First-principles data

In-Ga-Zn oxide (amorphous, 1:3:2 metal atomic ratio), O atom (bonded to 4 Zn; 3.94 Å from the defect) at an O vacancy holding two H (charge +2; as one H on metal and a hydroxyl; the missing O was bonded to 2 Ga and 1 Zn; nearest metals Ga at 1.9 Å, Ga at 2.0 Å, Zn at 2.9 Å, Ga at 3.3 Å and Ga at 3.3 Å) by r2SCAN (remark: not checked against measurements; a learned potential made the glass; without the cell's charged background, about 0.2 eV higher per unit of positive charge; with the core hole its sign may differ) → initial-state ΔBE(O 1s) vs. the O mean in the defect-free film 0.09 eV, O 1s binding energy shift in the initial-state approximation, relative to the same atom without the defect 0.36 eV
wurtzite Al₀.₇₅Sc₀.₂₅N doped with 8.33% Y on the cation sites, (0001) layer under equibiaxial strain of +3%, one Al₃₂Sc₁₂Y₄N₄₈ special quasi-random cell, domain-wall-free polarity inversion through the h-BN-like layered structure by PBEsol → Psp (half the switching charge along c) 83.4 μC/cm²